{"compound": "CsU2Te6", "space_group": "Immm", "method": "DFT (PBE)", "net magnetization [Bohr magnetons per atom]": 0.46}
{"compound": "NaCu3TiS4", "space_group": "P-43m", "method": "r2SCAN meta-GGA", "average volume per atom [Å³ per atom]": 19.7}
{"compound": "Ca5UC4", "space_group": "C2", "method": "DFT (PBE)", "density [g cm⁻³]": 3.81, "ΔE vs. competing phases [meV per atom]": 256, "cohesive energy (E_coh) [eV per atom]": 4.51, "Fermi-level density of states [per eV per atom]": 0.38}
{"compound": "CePt2Be2", "space_group": "P-3m1", "method": "DFT (PBE)", "net magnetization [Bohr magnetons per atom]": 0.09}
{"compound": "MgB2Te2Cl2", "space_group": "P3m1", "method": "HSE06 hybrid DFT", "calculated band gap [eV]": 2.18}
{"compound": "Cs4Au3I13", "space_group": "Im-3", "system": "element: Cs", "method": "PBEsol, harmonic", "lowest Γ-point optical phonon frequency (PBEsol, negative if imaginary) [cm⁻¹]": 11, "highest zone-centre vibrational frequency in PBEsol neglecting LO–TO splitting [cm⁻¹]": 184, "lowest phonon frequency at cell-doubling q-points (PBEsol, negative if imaginary) [cm⁻¹]": 12, "PBEsol minimum phonon frequency ω_min (negative if imaginary, otherwise set to 0) [cm⁻¹]": 0, "highest phonon frequency calculated with PBEsol [cm⁻¹]": 184, "average phonon frequency (PBEsol) [cm⁻¹]": 62}
{"compound": "PmPd2Cu3", "space_group": "Imm2", "method": "r2SCAN meta-GGA", "remark": "4f moments left out", "net magnetization [Bohr magnetons per atom]": 0.00}
{"compound": "K2AuBi", "space_group": "Cmcm", "method": "r2SCAN meta-GGA", "density [g cm⁻³]": 5.67, "ΔE vs. competing phases [meV per atom]": -40, "cohesive energy (E_coh) [eV per atom]": 2.38}
{"compound": "Na2Co3I8", "space_group": "R-3m", "method": "r2SCAN+U", "calculated minimum vertical gap between the valence and conduction bands [eV]": 2.02}
{"compound": "KHgCd", "space_group": "Ima2", "method": "r2SCAN meta-GGA", "net magnetization [Bohr magnetons per atom]": 0.00}
{"compound": "RbBiClF6", "space_group": "Pm", "method": "r2SCAN meta-GGA", "density [g cm⁻³]": 3.31, "ΔE vs. competing phases [meV per atom]": 40, "cohesive energy (E_coh) [eV per atom]": 3.17}
{"compound": "La2I5Br", "space_group": "Pm", "method": "r2SCAN+rVV10", "density [g cm⁻³]": 5.42, "ΔE vs. competing phases [meV per atom]": 19, "cohesive energy (E_coh) [eV per atom]": 3.99}
{"compound": "Cr5V3O16", "space_group": "C2", "method": "r2SCAN+U", "net magnetization [Bohr magnetons per atom]": 0.54}
{"compound": "K3NbSe4", "space_group": "I-43m", "method": "r2SCAN+rVV10", "net magnetization [Bohr magnetons per atom]": 0.00}
{"compound": "MnSiO3", "space_group": "R-3", "method": "r2SCAN+U+rVV10", "density [g cm⁻³]": 4.61, "ΔE vs. competing phases [meV per atom]": 91, "observed": "MnSiO3 (P-1): density = 3.72 g/cm³ (298 K)"}
{"compound": "AgCl3", "space_group": "P-42_1m", "method": "DFT (PBE)", "calculated band gap [eV]": 1.90}
{"compound": "YInO3", "space_group": "P63cm", "method": "r2SCAN meta-GGA", "net magnetization [Bohr magnetons per atom]": 0.00}
{"compound": "Ca2La2C", "space_group": "R-3m", "method": "r2SCAN+rVV10", "heat of formation [eV per atom]": -0.11}
{"compound": "MnP2", "space_group": "Pnnm", "method": "r2SCAN meta-GGA", "heat of formation [eV per atom]": -0.40}
{"compound": "Lu12Re3Ru4", "space_group": "P-6", "method": "r2SCAN meta-GGA", "net magnetization [Bohr magnetons per atom]": 0.00}
{"compound": "Zr3Cd", "space_group": "Pm-3m", "system": "(111)-oriented surface", "method": "r2SCAN meta-GGA", "E_vac − E_F [eV]": 4.04}
{"compound": "Li2RhH6", "space_group": "Fm-3m", "method": "r2SCAN meta-GGA", "average volume per atom [Å³ per atom]": 7.3}
{"compound": "In2Si2O7", "space_group": "C2/m", "method": "DFT (PBE)", "density [g cm⁻³]": 4.84, "ΔE vs. competing phases [meV per atom]": 5, "cohesive energy (E_coh) [eV per atom]": 5.46, "observed": "density = 5112 kg/m³"}
{"compound": "RbBe2PS", "space_group": "I4mm", "method": "r2SCAN meta-GGA", "average volume per atom [Å³ per atom]": 18.8}
{"compound": "Li2MoO2", "space_group": "Immm", "method": "r2SCAN+U", "heat of formation [eV per atom]": -1.81}
{"compound": "GdMgAg2", "space_group": "Fm-3m", "method": "r2SCAN+rVV10", "remark": "the magnetic order is undecided", "maximum local moment m_max [Bohr magnetons]": 7.18, "saturation magnetization [T]": 0.00, "unsigned degree of spin polarisation at E_F [%]": 0.0, "energy of the lowest non-ferromagnetic order relative to the ferromagnetic state [meV per magnetic atom]": -1}
{"compound": "FeCrO4", "space_group": "I4_1md", "method": "PBE+U", "maximum local moment m_max [Bohr magnetons]": 3.25, "saturation magnetization [T]": 0.39, "unsigned degree of spin polarisation at E_F [%]": 97, "energy of the lowest non-ferromagnetic order relative to the ferromagnetic state [meV per magnetic atom]": -6}
{"compound": "Cs2MgSnPo4", "space_group": "I-42m", "method": "r2SCAN+rVV10", "density [g cm⁻³]": 6.32, "ΔE vs. competing phases [meV per atom]": -1, "cohesive energy (E_coh) [eV per atom]": 2.84}
{"compound": "MgFe3Ni3P4", "space_group": "P-6m2", "method": "r2SCAN meta-GGA", "heat of formation [eV per atom]": -0.49}
{"compound": "LiNiScS3", "space_group": "P6_322", "method": "a study of an altermagnet's splitting in HSE06 (with r2SCAN+rVV10's k-mesh correction)", "HSE06-calculated average altermagnetic (AM) splitting of opposite-spin bands [eV]": 0.052}
{"compound": "Sr2SiP4", "space_group": "I-42d", "method": "r2SCAN meta-GGA", "density [g cm⁻³]": 3.24, "ΔE vs. competing phases [meV per atom]": 2, "cohesive energy (E_coh) [eV per atom]": 4.02}
{"compound": "SrHgSbH", "space_group": "P3m1", "method": "r2SCANh", "net magnetization [Bohr magnetons per atom]": 0.00}